First-principles data

cubic Nd2Ge2O7 (space group Fd-3m); r2SCAN meta-GGA; bulk modulus: 202 GPa
NaCu2VO4 (space group C2/c); r2SCAN meta-GGA; volume: 13 Å³ per atom
monoclinic Mg2RhAgSb2 (space group P21/m); r2SCAN+rVV10; density: 6.80 g/cm³; energy above competing phases: 92 meV/atom; cohesive energy: 3.40 eV/atom; states at Fermi level: 0.34 per eV per atom
monoclinic CuAlTeS (space group Cc); r2SCAN meta-GGA; net moment: 0.0 μB per atom
monoclinic PbTiSiO5 (space group C2/c); HSE06 hybrid DFT; net moment: 0.0 μB per atom
Pt3GaGe5 (space group P3m1); r2SCAN meta-GGA; net moment: 0.0 μB per atom
rhombohedral ordered WTe0.5Se1.5 (space group R3m); HSE06 hybrid DFT; computed least direct gap: 1.73 eV
orthorhombic Ag2MoO4(010) surface (space group Cmcm), slab: large; the study of adsorption in HSE06+D4 (starting from r2SCAN+rVV10's structures); adsorption energy of CO by HSE06+D4: -0.41 eV
cubic Tm2O3 (space group Ia-3); r2SCAN meta-GGA; energy of formation: -4.0 eV per atom [measured: formation enthalpy -1891.3 kJ/mol]
MoAl2 (space group Immm); r2SCAN meta-GGA; energy of formation: -0.2 eV per atom
AlVN2 (space group P63/mmc); HSE06 hybrid DFT; bulk modulus in HSE06: 326 GPa; shear modulus in HSE06: 277 GPa; Young's modulus in HSE06: 648 GPa
HfZrTiSi4SbSe (space group Amm2); r2SCAN meta-GGA; density: 6.64 g/cm³; energy above competing phases: 25 meV/atom; cohesive energy: 5.25 eV/atom; states at Fermi level: 0.21 per eV per atom
orthorhombic Li2Sr3B26 (space group Cmmm); HSE06 hybrid DFT; computed band gap: 0.9 eV
tetragonal ZnBeO2 (space group I-42d); HSE06 hybrid DFT; computed band gap: 4.6 eV
orthorhombic NaTa11B4Bi2 (space group Pmm2); r2SCAN meta-GGA; shear modulus: 55 GPa; Young's modulus: 143 GPa
ScHf5N3 (space group C2/m), (10-1) surface; r2SCAN meta-GGA; surface energy: 2.2 J/m²
monoclinic BaZnSi3P4 (space group P21/m); HSE06 hybrid DFT; computed band gap: 1.3 eV
Ba3Sr3CuSb2 (space group P-62m), (10-10) surface; r2SCAN meta-GGA; work function: 2.0 eV
orthorhombic Mo2Tc2O13 (space group Cmc21); r2SCAN+U+rVV10; volume: 13 Å³ per atom
monoclinic Cu7Ge2 (space group C2/m); r2SCAN meta-GGA; density: 8.92 g/cm³; energy above competing phases: 23 meV/atom; cohesive energy: 3.86 eV/atom; states at Fermi level: 0.27 per eV per atom
monoclinic AcVO4 (space group P21/c); r2SCAN meta-GGA; net moment: 0.0 μB per atom
rhombohedral Ca3Ti5O12 (space group R-3c); r2SCAN+U (remark: the magnetic order is undecided); largest atomic moment: 0.69 μB; magnetisation: 0.00 T; lead of parallel spins over the best other order: -1 meV per magnetic atom
γ-Y2Si2O7 (space group P21/c); an estimate of Ce³⁺'s light (r2SCAN+U ΔSCF and a learned potential's force constants); estimated Stokes shift of Ce³⁺: 0.32 eV; estimated width of each of Ce³⁺'s two emission bands at 300 K: 232 meV
tetragonal Ga3Zr8Si5Te8 (space group P-4m2); GGA-PBEsol; net moment: 0.0 μB per atom